Calculations on a (100) slab of PdCoCaGe2 (I-4m2, #119) (film 6.1 angstroms in thickness) with r2SCAN meta-GGA (remark: doubtful) yield a largest spin moment on one atom of 1.153 μB. Calculations on W substituting for Mg in Mg2C3 (C2/m) (1 in 16) with r2SCAN meta-GGA (remark: doubtful) yield a largest spin moment on one atom of 0.939 μB. Calculations on a neutral vacancy on the nickel sublattice (site 2 of 2) in Ni6PdFe (P-6m2, #187) (24 atoms per supercell) with HISS yield a largest spin moment on one atom of 3.392 μB. Calculations on a sheet of MnTa2F12 (P-1) (2 layers) with SOGGA yield a largest spin moment on one atom of 4.563 μB. Calculations on BiGdO4 (C2/c, #15) with r2SCAN meta-GGA yield a largest spin moment on one atom of 6.924 μB. With HSE06 hybrid DFT, we obtain for CuSO4 (cupric sulfate) (P-42c, #112) a largest spin moment on one atom of 0.817 μB. In experiments on CuSO4 (Pnma), the ordered moment is 0.83 μB (for Cu, 4.2 K). Calculations on the (100) surface of TiVO4 (I41md) (9.7 Å film) with HSE06 hybrid DFT yield a largest spin moment on one atom of 1.535 μB. Calculations on RaMoF6 (R-3m) with r2SCAN meta-GGA yield a largest spin moment on one atom of 1.292 μB. Calculations on MnMg2Se3 (Imm2, #44) with optPBE-vdW (remark: not the ground state) yield a largest spin moment on one atom of 4.292 μB. Calculations on substitutional phosphorus on the oxygen site (site 2 of 8) in ivsite (Na3HS2O8) (1-in-32 replacement) with HSE06 hybrid DFT (remark: doubtful) yield a largest spin moment on one atom of 0.128 μB. Calculations on Mo2FeCsO8 (P-3, #147) with r2SCAN meta-GGA (remark: not the ground state) yield a largest spin moment on one atom of 4.075 μB. Calculations on a (001) slab of CrAsTe (P213, #198) (film 6.3 angstroms in thickness) with DFT (PBEsol) yield a largest spin moment on one atom of 2.828 μB. Calculations on Se36S17I (C2, #5) with LC-ωPBE yield a largest spin moment on one atom of 0.299 μB. With LDA+U, we obtain for a (100) slab of Mn3NaO6 (C2/m, #12) (film 9.4 angstroms in thickness) a largest spin moment on one atom of 3.813 μB. Calculations on OsClBr3 (Cc) with r²SCAN+rVV10 yield a largest spin moment on one atom of 1.178 μB. With vdW-DF-cx, we obtain for AgCoF4 (P2/m) a largest spin moment on one atom of 2.933 μB.